Calculations on Cs7RbAs2I2 (Pm) with GGA-PBEsol yield an average volume per atom of 55 Å³/atom. Calculations on a (1 0 0) slab of V3Co7 (C2/m, no. 12) (6.2 Å film) with r²SCAN (remark: doubtful) yield a net spin moment of 0.3 μ_B/atom.